Simulation summary

Na1 Pt2 Se3 [R-3m] by SCAN → electron effective mass m* 0.31 m0
Br6 Cu2 Hf1 [R-3] by r²SCAN → electron effective mass m* 1.03 m0
Ba2CdO3 [P-3m1] by DFT-LDA → electron effective mass m* 0.33 m0
Al1 Ga1 S2 Te1 [Cmc21] by DFT-LDA (remark: doubtful) → electron effective mass m* 0.30 m0
ordered Cd0.25Hg0.25Zn0.5Te [P3m1] by TASK → electron effective mass m* 0.10 m0
Li1 Na1 O4 S1 [I-4] by HSE → electron effective mass m* 0.61 m0
Ag2Al2Se3S [C2] by rMS-RPBEl → electron effective mass m* 0.17 m0
ScBiAl2O6 [R3] by GGA-PBEsol → electron effective mass m* 0.59 m0
Cd1 Co1 S2 [P-4m2] by r2SCAN+rVV10 (remark: not the ground state) → electron effective mass m* 0.95 m0
Ba2AgN [R3m] by r2SCAN-L → electron effective mass m* 0.27 m0
Ca1 Pb2 Te3 [Immm] by r²SCAN → electron effective mass m* 0.17 m0
ordered Ba0.25Sr0.5Ca0.25Se0.25S0.75 [Pm] by r²SCAN (remark: doubtful) → electron effective mass m* 0.43 m0
Hg1 K2 Se2 [I4/mmm] by SOGGA11 → electron effective mass m* 0.58 m0
Bi2In2SO5 [P1] by r²SCAN → electron effective mass m* 0.47 m0
Ag1 Al2 Li1 S4 [I-42m] by DFT-LDA → electron effective mass m* 0.28 m0
Cd1 S4 Sc2 [P-42m] by r²SCAN → electron effective mass m* 0.43 m0
Mg1 Se6 Zn5 [Cm] by HSE → electron effective mass m* 0.14 m0
In1 O7 Si2 Y1 [C2] by DFT-LDA → electron effective mass m* 0.47 m0
Ba1 Hf1 N2 [I-42d] by GGA-PBEsol → electron effective mass m* 0.35 m0
In3Ga2N5 [Imm2] by r²SCAN → electron effective mass m* 0.06 m0
ordered Mg0.2Hg0.6Zn0.2S [R3m] by HSE12s+SOC → electron effective mass m* 0.14 m0
ordered InPSTe1.5Se1.5 [P1] by SCAN+rVV10 → electron effective mass m* 0.65 m0
As4 Be1 Ge2 Zn1 [I-4] by PBEsol+D3 → electron effective mass m* 0.20 m0
Au1 Ir1 Te2 [R-3m] by r²SCAN → electron effective mass m* 0.28 m0
Ca4 F4 Se1 Te1 [Cmmm] by WC (remark: doubtful) → electron effective mass m* 1.36 m0
ordered Rb0.5K0.5IO3 [Pm] by vdW-DF3-opt2 → electron effective mass m* 0.43 m0
O1 S1 Sb2 Se1 [C2/m] by r2SCAN+D3(BJ) → electron effective mass m* 0.30 m0
Al1 Cu1 Hg2 S3 Te1 [P1] by HISS+SOC → electron effective mass m* 0.17 m0
ordered Mg0.5Zn0.5ThN2 [Pmm2] by r²SCAN → electron effective mass m* 0.30 m0
Bi1 F6 Li1 Zn1 [P3] by optB88-vdW → electron effective mass m* 0.76 m0
Cl4 O4 Sc3 V1 [Fmm2] by MS1 (remark: doubtful) → electron effective mass m* 4.47 m0
scheelite LuNbO4 [I41/a] by r²SCAN (remark: doubtful) → electron effective mass m* 2.30 m0